compound & system & method & remark & result \\
\hline
aqueous-phase [Ni(NH$_2$OH)$_3$(H$_2$O)$_3$]2+ & octahedral, triplet, ligand bound by 3 amine N, protonated at O on N ×3; ligand, in any protonation state: hydroxylamine & ωB97M-V/SMD//B3LYP-D4 with no outer waters & - & intrinsic atomic orbital charge on Ni 1.35 e; mean intrinsic atomic orbital charge per NH2OH ligand 0.14 e; mean intrinsic atomic orbital charge per water ligand 0.08 e; intrinsic atomic orbital charge on the most positive H 0.432 e; spin population on Ni 1.72 \\
[Ni(C$_{10}$H$_{12}$N$_2$O$_8$)(H$_2$O)]²⁻ dianion in the aqueous phase & octahedral, triplet, ligand bound by 2 amine N and 3 carboxyl O; ligand, in any protonation state: ethylenediaminetetraacetate & ωB97M-V/SMD//B3LYP-D4 with no outer waters & a species may have a lower form & intrinsic atomic orbital charge on Ni 1.32 e; intrinsic atomic orbital charge on the ethylenediaminetetraacetate ligand -3.30 e; intrinsic atomic orbital charge on the water ligand -0.02 e; intrinsic atomic orbital charge on the most positive H 0.413 e; spin population on Ni 1.72 \\
[Ni(HO$_2$)(OH)(H$_2$O)$_4$]⁰(aq) & octahedral, triplet, ligand bound by 1 O, protonated at O; ligand, in any protonation state: peroxide & ωB97M-V/SMD//B3LYP-D4 with no outer waters & - & intrinsic atomic orbital charge on Ni 1.36 e; intrinsic atomic orbital charge on the HO2 ligand -0.91 e; intrinsic atomic orbital charge on the hydroxide ligand -0.73 e; mean intrinsic atomic orbital charge per water ligand 0.07 e; intrinsic atomic orbital charge on the most positive H 0.430 e; spin population on Ni 1.75 \\
[Ni(OH)$_4$]²⁻ dianion in the aqueous phase & distorted tetrahedral, triplet & ωB97M-V/SMD//B3LYP-D4 with no outer waters & - & intrinsic atomic orbital charge on Ni 1.34 e; mean intrinsic atomic orbital charge per hydroxide ligand -0.84 e; intrinsic atomic orbital charge on the most positive H 0.358 e; spin population on Ni 1.76 \\
[NiF$_2$(OH)(H$_2$O)$_3$]⁻ dissolved in water & distorted octahedral, triplet & ωB97M-V/SMD//B3LYP-D4 with no outer waters & - & intrinsic atomic orbital charge on Ni 1.40 e; mean intrinsic atomic orbital charge per F ligand -0.85 e; mean intrinsic atomic orbital charge per water ligand 0.02 e; intrinsic atomic orbital charge on the hydroxide ligand -0.76 e; intrinsic atomic orbital charge on the most positive H 0.424 e; spin population on Ni 1.78 \\
[NiF$_4$(H$_2$O)$_2$]²⁻ dianion in the aqueous phase & distorted octahedral, triplet & ωB97M-V/SMD//B3LYP-D4 with no outer waters & a species may have a lower form & intrinsic atomic orbital charge on Ni 1.44 e; mean intrinsic atomic orbital charge per F ligand -0.85 e; mean intrinsic atomic orbital charge per water ligand -0.02 e; intrinsic atomic orbital charge on the most positive H 0.412 e; spin population on Ni 1.80 \\
[Ni(C$_7$H$_5$O$_2$)(H$_2$O)$_5$]⁺(aq) & octahedral, triplet, ligand bound by 1 carboxyl O; ligand, in any protonation state: benzoate & ωB97M-V/SMD//B3LYP-D4 with no outer waters & - & intrinsic atomic orbital charge on Ni 1.40 e; intrinsic atomic orbital charge on the benzoate ligand -0.74 e; mean intrinsic atomic orbital charge per water ligand 0.07 e; intrinsic atomic orbital charge on the most positive H 0.434 e; spin population on Ni 1.78 \\